When Sr2CdAsSb in Cmc21 is calculated with PET-OMat-S (machine-learned potential) (remark: without LO-TO splitting), the highest optical phonon frequency at Γ is 158 cm^-1.
We ran PBEsol on Na2HPS4 in P1 and found that its density ρ is 1.928 g/cc, its mean NN distance is 2.046 angstrom, its lattice parameter along the a axis is 5.767 angstrom, its unit-cell edge length b is 6.097 angstrom, its c-axis length is 6.457 angstrom and its ⟨dNN⟩ (Na site, 4-fold coordination) is 2.863 angstrom.
We ran HSE06 on LaZr2Ga2 in Fmmm and found that its average volume per atom is 23.8 Å^3/atom.
When ZnAl2TiO6 in R3 is calculated with r²SCAN+D3(BJ), the εs is 15.9.
When Hf2NbAlC4 in Pmmm is calculated with optPBE-vdW, the E_form is -0.58 eV atom⁻¹.
When YLuV2Se8 in I-4 is calculated with HSE12, the computed band-gap energy is 1.16 eV.
When Zn2TiGeO6 in R3 is calculated with HSE06, the average volume per atom is 9.8 Å^3/atom.
We ran SevenNet-0 (machine-learned potential) on Ta2WO8 in Cm (+0.75% biaxial strain parallel to (001)) and found that its softest optical mode frequency at q = 0 (negative if unstable) is -91.89 cm^-1.
We ran PBEsol on Ge3Si2C in I-4m2 and found that its Debye temperature derived from elastic moduli is 480.3 K.
When Ir4As4TeSe3 in R3 is calculated with PBEsol, the average high-frequency dielectric constant is 17.90 and the long-wavelength refractive index n∞ averaged over polarisation directions is 4.230.
We ran PBEsol on fluorite-type PtSn2 in Fm-3m (+2% biaxial strain in the (111) plane) and found that its softest optical mode frequency at q = 0 (negative if unstable) is 117.0 cm^-1.
When InGa2 in C2/m is calculated with HSE06, the average volume per atom is 21.2 Å^3/atom.
When Li4Mg3ZnAs4 in P-43m is calculated with PBEsol, the bulk modulus is 51 GPa.
We ran PET-OMat-S (machine-learned potential) on HfTiZrNi4Sb4 in I-4 and found that its shear modulus (VRH average) is 54.57 GPa, its isotropic Young's modulus in the Voigt–Reuss–Hill (VRH) scheme is 139.2 GPa, its maximum zone-centre phonon frequency ω_max of the modelled cell is 248.9 cm^-1, its enthalpy of mixing ΔH_mix from the I-42m end members Hf2ZrNi4Sb4 and Ti2ZrNi4Sb4 is 1.980 meV/atom, its Voigt-Reuss-Hill Poisson ratio ν_VRH is 0.276 and its aggregate compressional wave velocity VP is 4.710 km s⁻¹.
When YInSTe in R3m is calculated with optB86b-vdW, the E_form is -1.26 eV atom⁻¹.
When YRhF6 in R-3 is calculated with r²SCAN-L (remark: doubtful: it relaxed to a cell whose proportions differ from the given one's by over 8%), the E_form is -2.96 eV atom⁻¹.